Simulation summary

| Formula | Space group | Case | Theory | Remark | Result |
|---|---|---|---|---|---|
| Mn6In2CN | No. 123 | biaxial ε_∥ = -1.5%, (001) plane | DFT (LDA) | - | net magnetic moment 0.68 μB/atom |
| ordered MoS1.5Se0.5 | No. 10 | - | DFT-HSE06 | doubtful: it includes the strain energy of another functional's geometry | energy relative to the Pmm2 order -1.318 meV/atom |